{"formula": "LiAlN4H8", "sg": "P21/c", "case": "thulium replacing lithium", "xc": "r²SCAN+rVV10 with HSE06 band edges", "remark": "further charges may be stable", "ZPL (h⁺ capture at q = +1) [eV]": 3.32, "structural relaxation energy after a defect of charge +1 captures a hole [eV]": 0.75, "average phonon energy for hole capture in charge state +1 [meV]": 88, "crossing-point barrier for nonradiative multiphonon hole capture by the center in charge state +1 [eV]": 2.21, "luminescence band maximum for radiative capture of a hole by the defect with charge +1 [eV]": 2.57, "emission linewidth at 300 K for hole capture by the +1 charge state [eV]": 0.62}
{"formula": "CsLa2CuSe4", "sg": "Cmcm", "case": "(130) surface, ending in half a plane of Cu over Cs, from the bulk band edges", "xc": "r²SCAN+rVV10", "VBM depth below vacuum [eV]": 4.19}
{"formula": "Mn3C2 (10-11) surface", "sg": "R-3c", "case": "top layer Mn, then C, Mn and C", "xc": "DFT (r2SCAN)", "mean in-plane tensile surface stress [N/m]": 1.0}
{"formula": "Fe(SO4)F", "sg": "C2/c", "case": "(10-1) surface, ending in O over FeSO2F", "xc": "r²SCAN+U", "specific surface energy [J/m²]": 0.60}
{"formula": "Pd2Ni (001) surface", "sg": "I4/mmm", "case": "top layer Pd, then Ni", "xc": "DFT (r2SCAN)", "magnetization integrated within the sphere around each topmost Pd atom [μB]": 0.30, "magnetization integrated within the sphere around each topmost Ni atom [μB]": 1.11}
{"formula": "Ga3Rh4Ti (112) surface", "sg": "P4/mmm", "case": "top layer Ga3Rh4Ti, then Ga3Rh4Ti", "xc": "DFT (r2SCAN)", "displacement of surface rhodium atoms away from the middle of the slab [Å]": -0.15, "displacement of surface gallium atoms away from the middle of the slab [Å]": 0.16, "displacement of surface titanium atoms away from the middle of the slab [Å]": -0.06}
{"formula": "La[B(OH)4](SO4)·H2O", "sg": "P-1", "xc": "hybrid DFT (HSE06)", "theoretical bandgap in the monolayer limit [eV]": 6.82}
{"formula": "La6P2Te3S", "sg": "C2/m", "case": "(001) surface, ending in half a plane of S over La", "xc": "r²SCAN+rVV10", "displacement of surface sulfur atoms away from the middle of the slab [Å]": -0.25}
{"formula": "γ-Si3N4", "sg": "Fd-3m", "case": "interstitial nitrogen, in the growth that favours it most", "xc": "r²SCAN with HSE06 band edges", "remark": "further charges may be stable", "defect formation energy of the +3 charge state for EF at the valence band edge [eV]": 2.83, "defect formation energy of the +2 charge state for EF at the valence band edge [eV]": 4.61, "defect formation energy of the +1 charge state for EF at the valence band edge [eV]": 5.75, "defect formation energy of the 0 charge state for EF at the valence band edge [eV]": 7.67, "defect formation energy of the -1 charge state for EF at the valence band edge [eV]": 10.28}
{"formula": "Al2Pd4YCa", "sg": "P-6m2", "case": "neutral palladium vacancy defect, site 2h at 1/3 2/3 0.19, Pd-rich", "xc": "DFT (r2SCAN)", "energy of formation with atoms fixed at their unrelaxed positions [eV]": 1.84, "Δμ_tot [μB]": 0.0}
{"formula": "Ga5P3Se3", "sg": "Pmm2", "case": "selenium vacancy defect, site 1b at 0 0.5 0.26, in the growth that favours it most", "xc": "r²SCAN with HSE06 band edges", "defect formation energy of the +2 charge state for EF at the valence band edge [eV]": 1.43, "defect formation energy of the +1 charge state for EF at the valence band edge [eV]": 1.60, "defect formation energy of the 0 charge state for EF at the valence band edge [eV]": 1.26, "defect formation energy of the -1 charge state for EF at the valence band edge [eV]": 2.23, "defect formation energy of the -2 charge state for EF at the valence band edge [eV]": 3.66}
{"formula": "Ag2BaGeS4 (100) surface", "sg": "I-42m", "case": "top layer 2 S, then BaAg2Ge", "xc": "DFT (r2SCAN)", "displacement of surface sulfur atoms away from the middle of the slab [Å]": 0.12}